According to harmonic transition-state theory on r2SCAN+rVV10//rev-vdW-DF2, the reaction Ti(cyclo[CCHCHCHCH])(Cp)* → Ti(Cp)* + cyclo[CCHCHCHCH]* on Si-terminated TiSi(210) (axes b < c < a) (remark: the same calculation in rev-vdW-DF2 missed its lab check on barriers) has a decadic logarithm of the forward rate coefficient in s⁻¹ at 200 °C of 8.9, a decadic logarithm of the forward rate coefficient in s⁻¹ at 300 °C of 9.5, a decadic logarithm of the forward rate coefficient in s⁻¹ at 400 °C of 10.0 and a lg(k_rev/s⁻¹) at 300 °C, site-normalised, unit coverages of 9.9.

According to PBEsol on r2SCAN+rVV10 geometries, a free-standing (100)-cut membrane of rutile-structured GeO2 (P42/mnm) comprising 5 cationic layers (bare) (remark: not checked against measurements) has a γ_surf (mean of both faces) of 1.0 J m-2, an energy relative to bulk rutile (P42/mnm) of 326.9 meV per cation and a magnitude of the vacuum-level step across the film of 0.00 eV.

At the RPBE//r2SCAN+rVV10 level, the ligand transfer F* + SiHCl(CH3)2 → H* + SiFCl(CH3)2, which hands H to a top Hf atom (originally bonded to 5 F and 1 O) on a-HfO2 with 6.7 F/nm² (1.19 nm² cell) (remark: not checked against measurements; one patch of a glass that a learned potential made; the surface is metastable, as it has a lower form) shows an adsorption energy of the unreacted molecule (negative = exothermic) of 0.15 eV, an overall reaction energy, separated reactants to separated products of 0.80 eV, an energy of the adsorbed products relative to the separated reactants, before desorption of 1.22 eV and a product desorption energy of -0.42 eV.

According to ωB97M-V/SMD//B3LYP-D4, the first transition state in the aqueous cleavage of the Si-N bond of Si(NH2)3-N(SiH3)2 (a cluster model of silicon nitride) by water (helped by F⁻) (3 further explicit waters, etchant at 1 mol/L, associative path; at this point: Si-O forms and 2 H transfers) has a Wiberg bond index of the Si–N bond to the leaving group of 0.65, an IAO atomic charge at the Si centre of 1.69 e, an IAO-derived partial atomic charge on the N being displaced of -1.33 e and a bond order (Wiberg) of the nascent Si–O bond of 0.44.

At the transition-state theory with Eckart tunneling on PBE0-D3(BJ)//ωB97X-D3(BJ) level, the gas-phase reaction MoCl5 + cyclo[OSiH2OSiH2OSiH2] → Mo(OSiH2OSiH2OSiH2Cl)Cl4 (second reactant: a molecular model of a siloxane ring of three Si; surface modeled: silica) (remark: not checked against measurements) shows a log10 rate constant (cm3 molecule-1 s-1, 100 °C, high-P limit) of -22.5, a log10 rate constant (cm3 molecule-1 s-1, 200 °C, high-P limit) of -21.0, a log10 rate constant (cm3 molecule-1 s-1, 300 °C, high-P limit) of -20.0 and a log10 rate constant (cm3 molecule-1 s-1, 400 °C, high-P limit) of -19.3.

At the DD-PBE0 level, interstitial F in amorphous In-Ga-Zn oxide (In:Ga:Zn = 3:1:1) (at a site where it rests at charge -1 as a fluoride ion, with F bonded to In at 2.20 Å, In at 2.26 Å, Fermi level at the conduction band minimum, against ½F2) (remark: a learned potential made the glass; not checked against measurements; one site in one model) shows a formation energy in charge state -1 of -3.74 eV.

At the r2SCAN+rVV10//rev-vdW-DF2 level, *CH3CHCH2 → *CH3CHCH + *H on theta-CuAl2(001) (Al-terminated) (remark: not checked against measurements) shows a ΔE of reaction with adsorbates at infinite separation of 0.20 eV.

At the HSE06-D3//r2SCAN+rVV10 level, BF3 adsorbed on the clean Cu2O(111) surface (coverage 0.81 per nm², intact) (remark: not checked against measurements) shows an adsorption energy, negative when adsorption is favourable of -1.42 eV.

At the HSE06-D3(BJ)//r2SCAN+rVV10 level, the etch step (*Si)3Si• + CH3Cl(g) → (*Si)3SiCl + CH3(g) (the dangling bond taking Cl from CH3Cl) on H-terminated Si(111) (one H per surface Si atom) (1.15 nm² cell) (remark: its k-points omit Γ, so the gap may be too wide) shows an E_LUMO − E_vac of the slab (after the step, any gaseous product desorbed) of -3.65 eV.

At the RPBE level, a lone Bi ad-atom on Ag(111) (remark: the same calculation in r2SCAN+rVV10 missed its lab check on metal adatoms) shows an adsorption energy relative to the free atom (negative = bound) of -1.865 eV.

According to r2SCAN on HSE06 geometries, O incorporated on the C sublattice in zinc-blende SiC (3C polytype, charge +1, spin 1/2, about Td symmetry, nucleus: C with 4 Si at 1.88 to 1.89 Å, 3.5 Å from the atom with the most spin, mean of 12 alike) (remark: the cell is far too small for this state; in a test radical the isotropic part was over 25% off the all-electron value) has an A_iso(¹³C) of 1.37 MHz and a ¹³C anisotropic hyperfine parameter b (A∥ = a + 2b) of -0.02 MHz.

At the LAK on r2SCAN geometries level, an O atom (bonded to 3 Zn at 1.85 to 1.95 Å) in amorphous Ga-Zn-O with Ga:Zn = 1:5 (defect-free, quenched sample 1) (remark: such values missed their lab check; a learned potential made the glass) shows a ¹⁷O QCC (C_Q) of 4.44 MHz.

At the DD-PBE0 level, one extra H2O molecule (intact or dissociated into two OH groups) in low-density a-InGaZnO4 (5.53 g/cm³) (at a site beside a void where it rests at charge 0 as two hydroxyls, with O bonded to Ga at 1.87 Å, Zn at 1.94 Å, and O bonded to Zn at 2.02 Å, Zn at 2.02 Å, In at 2.42 Å, Fermi level at the conduction band minimum, against water vapour) (remark: a learned potential made the glass; not checked against measurements, and a related check on crystals missed; without dispersion; one site in one model) shows a formation energy in charge state 0 of -1.07 eV.

According to rev-vdW-DF2, C2H5 adlayer on Al-terminated RuAl(100) (1.07 nm² cell) has a surface work function at 4.7 adsorbates/nm² of 4.18 eV, an average Bader charge per adsorbate at a coverage of 4.7 nm⁻² of -0.76 e, a surface work function at 5.6 adsorbates/nm² of 4.29 eV, an average Bader charge per adsorbate at a coverage of 5.6 nm⁻² of -0.75 e, a surface work function at 6.5 adsorbates/nm² of 4.37 eV and an average Bader charge per adsorbate at a coverage of 6.5 nm⁻² of -0.74 e.

At the PBEsol + a wind-force scattering model level, the Ni solute–vacancy exchange jump into a neighboring Al site of Al (Fm-3m) (2.83 Å jump with fractional vector 0, 0.5, 0.5) (remark: the same calculation in r2SCAN missed its lab check) shows an electron-wind parameter K = ρZ_wind for I ∥ jump vector, counted negative when the wind drives the atom along the electron flow of -268 μΩ·cm.

According to PBE0-D3(BJ), the gas-phase reaction SnH3(OSiMe3) → SnH3 + OSiMe3 (remark: not checked against measurements) has a bond strength as the dissociation enthalpy at T = 298 K of 378.6 kJ mol⁻¹ and a reaction entropy change at 298 K, 1 bar of 155 J/(mol K).

According to HSE, an As dangling bond (backed by one As, one Ga and one In) with added OH near the interface of Al2O3 on As-terminated In0.5Ga0.5As(001) (0.9 Å into the In0.5Ga0.5As from interface 1, the upper As-terminated (001) face of In0.5Ga0.5As against Al2O3) (remark: one site in one model; one charge is only metastable; a lower structure may be missing; the passivant also bonds to other atoms; the passivant doesn't stay bonded at the defect; the defect moves or rebonds away from this site; a nearby site is lower; a lower state of another sort isn't counted; this method missed its lab check) has a thermodynamic charge-state transition energy (0/-1) from the valence band top of In0.5Ga0.5As of -0.19 eV.

At the rev-vdW-DF2 level, the step in which adsorbed RhCl(PF3)2 and adsorbed H react to give adsorbed Rh(PF3)2 and adsorbed HCl on Al/Rh-terminated RhAl(110) (remark: this method missed its lab check; only an estimate, as no saddle converged; the top lies below the separated reactants or products) shows an activation energy relative to the separately adsorbed reactants of 0.54 eV.

According to LC-ωPBE-D3(BJ)/SMD//B3LYP-D4, the cleavage of the Ge–O bond by H2O2 (O–O bond retained) in water for the Ge(OH)3-OGeH3 cluster model of GeO2 (3 further explicit waters, etchant at 1 mol/L, associative path) (remark: this method missed its lab check) has a relative Gibbs energy of the post-reaction complex (25 °C, separated reactants as zero) of 45.4 kJ mol⁻¹.

According to rev-vdW-DF2, O on N's site beside a vacancy of N in free-standing monolayer h-BN (remark: the conduction band edge is a weakly bound state; such values missed their lab check) has a (+2/+1) double donor level below the conduction band of 5.01 eV, a (+1/0) donor level below the conduction band of 3.94 eV and a (0/−1) acceptor level below the conduction band of 0.79 eV.

According to transition-state theory on r2SCAN+rVV10, MoCl5 adsorbed on a full inhibitor layer of butylsilane (bound by SiH3(nBu) + H* → SiC4H11* + H2; 2.7 per nm²), less one molecule per cell, on a-Al2O3 slab with 7.2 surface OH per nm² (1.11 nm² cell, gas at 10 Pa) (remark: not checked against measurements; one patch of a glass that a learned potential made; the slab has a lower form; with estimated vibrations) has a log10(θ) at adsorption-desorption equilibrium for the intact molecule, 400 °C, reactions ignored of -5.0.

According to transition-state theory on HSE06-D3(BJ)//r2SCAN+rVV10, the reaction Mo(MeCp)(CO)2(NO) → Mo(MeCp)(CO)(NO)* + CO (Mo(MeCp)(CO)2(NO) = dicarbonyl(methylcyclopentadienyl)(nitrosyl)molybdenum) on hydroxylated monoclinic ZrO2(-111), with 4.5 bridging OH per nm² (1.33 nm² cell, gas at 10 Pa) (remark: r2SCAN+rVV10 missed its lab check on sticking probabilities; a lower path may exist) has a base-10 logarithm of the unimolecular rate constant from the adsorbed state in s⁻¹ at 250 °C of 3.6.

At the r2SCAN+rVV10//rev-vdW-DF2 level, the surface reaction Al(CH3)3* + ScI3* ⟶ Al(CH3)3I* + ScI2* on the Al/Sc-terminated Al3Sc(111) slab (remark: this method puts whole depositions too far uphill; an adsorbate has partly split) shows a ΔE of reaction with adsorbates at infinite separation of 1.06 eV.

According to r2SCAN-D4/SMD//B3LYP-D4, the aqueous cleavage of the Ge-Si bond of GeH2(SiH3)-SiH3 (a cluster model of SiGe) by OH⁻ (3 further explicit waters, etchant at 1 mol/L, direct path with no adduct) (remark: this method missed its lab check; the change with temperature is unreliable; ωB97M-V's barriers for Ge and SiGe are far above those from measured etch rates) has a log10 of the pseudo-first-order Eyring rate constant per bond in s⁻¹ at 80 °C and 1 mol/L etchant of -7.3.